Er(SeO3)Cl in Pnma
functional: r2SCAN
vibrational Helmholtz free energy at 50 K: 57 meV/atom
vibrational Helmholtz free energy at 100 K: 54 meV/atom
vibrational Helmholtz free energy at 200 K: 39 meV/atom
vibrational Helmholtz free energy at 298 K: 16 meV/atom
vibrational Helmholtz free energy at 600 K: -93 meV/atom
vibrational Helmholtz free energy at 1000 K: -294 meV/atom

NiC6N2H4Br2 in Pmc21
functional: r2SCAN+rVV10
vibrational Helmholtz free energy at 50 K: 167 meV/atom
vibrational Helmholtz free energy at 100 K: 165 meV/atom
vibrational Helmholtz free energy at 200 K: 156 meV/atom
vibrational Helmholtz free energy at 298 K: 142 meV/atom
vibrational Helmholtz free energy at 600 K: 76 meV/atom
vibrational Helmholtz free energy at 1000 K: -55 meV/atom